compound; space group; method; result
tetragonal Nb₂WCr; P4/mmm, #123; r2SCAN meta-GGA; "Fermi-level DOS projected onto Nb 4d orbitals (per eV per Nb atom) 0.56; Fermi-level DOS projected onto W 5d orbitals (per eV per W atom) 0.77; Fermi-level DOS projected onto Cr 3d orbitals (per eV per Cr atom) 1.04"
tetragonal HfTi₂Zn; P4/mmm, #123; r2SCAN meta-GGA; "Fermi-level DOS projected onto Hf 5d orbitals (per eV per Hf atom) 0.68; Fermi-level DOS projected onto Ti 3d orbitals (per eV per Ti atom) 1.05; Fermi-level DOS projected onto Zn 3d orbitals (per eV per Zn atom) 0.017"
Sr8Mn2FeN8; C2/m; r2SCAN meta-GGA; "Fermi-level DOS projected onto Sr 4d orbitals (per eV per Sr atom) 0.049; Fermi-level DOS projected onto Mn 3d orbitals (per eV per Mn atom) 0.88; Fermi-level DOS projected onto Fe 3d orbitals (per eV per Fe atom) 0.051; Fermi-level DOS projected onto N 2p orbitals (per eV per N atom) 0.21"
tetragonal Pd₁₂PtIn₃; P4/mmm, #123; r2SCAN meta-GGA; "Fermi-level DOS projected onto Pd 4d orbitals (per eV per Pd atom) 0.97; Fermi-level DOS projected onto Pt 5d orbitals (per eV per Pt atom) 1.70; Fermi-level DOS projected onto In 5s orbitals (per eV per In atom) 0.12; Fermi-level DOS projected onto In 5p orbitals (per eV per In atom) 0.13"
monoclinic MnHfTe₄; P2/m, #10; r2SCAN+rVV10; "Fermi-level DOS projected onto Mn 3d orbitals (per eV per Mn atom) 0.33; Fermi-level DOS projected onto Hf 5d orbitals (per eV per Hf atom) 0.38; Fermi-level DOS projected onto Te 5s orbitals (per eV per Te atom) 0.009; Fermi-level DOS projected onto Te 5p orbitals (per eV per Te atom) 0.46"
orthorhombic Sc₄PtAu₃; Pmmm, #47; r2SCAN meta-GGA; "Fermi-level DOS projected onto Sc 3d orbitals (per eV per Sc atom) 0.73; Fermi-level DOS projected onto Pt 5d orbitals (per eV per Pt atom) 0.22; Fermi-level DOS projected onto Au 5d orbitals (per eV per Au atom) 0.10"
orthorhombic TaNi₂Rh; Amm2, #38; r2SCAN meta-GGA; "Fermi-level DOS projected onto Ta 5d orbitals (per eV per Ta atom) 0.23; Fermi-level DOS projected onto Ni 3d orbitals (per eV per Ni atom) 0.28; Fermi-level DOS projected onto Rh 4d orbitals (per eV per Rh atom) 0.21"
hexagonal Sr₂LaZn₆; P6/mmm, #191; r2SCAN meta-GGA; "Fermi-level DOS projected onto Sr 4d orbitals (per eV per Sr atom) 1.04; Fermi-level DOS projected onto La 5d orbitals (per eV per La atom) 1.72; Fermi-level DOS projected onto La 4f orbitals (per eV per La atom) 0.17; Fermi-level DOS projected onto Zn 3d orbitals (per eV per Zn atom) 0.008"
orthorhombic YZrNi₁₀; Pmmm, #47; r2SCAN meta-GGA; "Fermi-level DOS projected onto Y 4d orbitals (per eV per Y atom) 0.27; Fermi-level DOS projected onto Zr 4d orbitals (per eV per Zr atom) 0.49; Fermi-level DOS projected onto Ni 3d orbitals (per eV per Ni atom) 0.66"
tetragonal Zr₄RhSi; I422, #97; r2SCAN meta-GGA; "Fermi-level DOS projected onto Zr 4d orbitals (per eV per Zr atom) 0.84; Fermi-level DOS projected onto Rh 4d orbitals (per eV per Rh atom) 0.42; Fermi-level DOS projected onto Si 3p orbitals (per eV per Si atom) 0.16"
monoclinic Hf₄GeSe₅; C2/m, #12; r2SCAN meta-GGA; "Fermi-level DOS projected onto Hf 5d orbitals (per eV per Hf atom) 0.56; Fermi-level DOS projected onto Ge 4s orbitals (per eV per Ge atom) 0.004; Fermi-level DOS projected onto Ge 4p orbitals (per eV per Ge atom) 0.073; Fermi-level DOS projected onto Se 4p orbitals (per eV per Se atom) 0.11"
FeCo2Pt6; C2/m; r2SCAN meta-GGA; "Fermi-level DOS projected onto Fe 3d orbitals (per eV per Fe atom) 0.50; Fermi-level DOS projected onto Co 3d orbitals (per eV per Co atom) 0.88; Fermi-level DOS projected onto Pt 5d orbitals (per eV per Pt atom) 0.50"